* bcc Mo Σ9 (114)[1-10] symmetrical tilt grain boundary containing Al, solute in place of Mo, solute density per area 1.19 nm⁻²: LAK + Landauer transport (remark: the same calculation in r2SCAN missed its lab check on pure metals' clean boundaries; may not be converged) additional specific resistance due to the solute -0.031 fΩ m², resistance-area product 0.927 fΩ m², ⟨R⟩, average electron reflection probability 52.4 %, specific Landauer conductance (per unit area) 0.5646 ×10¹⁵ S/m²
* fcc Cu Σ9 (221)[1-10] symmetrical tilt grain boundary containing S, solute in place of Cu, solute density per area 2.61 nm⁻²: LAK + Landauer transport (remark: the same calculation in r2SCAN missed its lab check on pure metals' clean boundaries) additional specific resistance due to the solute 0.284 fΩ m², resistance-area product 0.538 fΩ m², ⟨R⟩, average electron reflection probability 37.9 %, specific Landauer conductance (per unit area) 0.7056 ×10¹⁵ S/m²